Simulation summary

An As–In defect pair (As_Te–In_Cd) in sphalerite-type cadmium(II) telluride (charge 0) was studied in r2SCAN (remark: such values missed their lab check, which had only other elements), where its initial-state E_B(defective) − E_B(pristine) for Cd 3d, averaged over 3 atoms 3.3 Å from the defect center equals -0.20 eV, its initial-state E_B(defective) − E_B(pristine) for Te 3d, averaged over 3 atoms 3.6 Å from the defect center equals 0.24 eV, its initial-state E_B(defective) − E_B(pristine) for Te 3d, averaged over 5 atoms 4.8 Å from the defect center equals -0.05 eV, its initial-state E_B(defective) − E_B(pristine) for Te 3d, averaged over 3 atoms 5.7 Å from the defect center equals -0.08 eV and its initial-state E_B(defective) − E_B(pristine) for Cd 3d, averaged over 2 atoms 6.0 Å from the defect center equals 0.09 eV.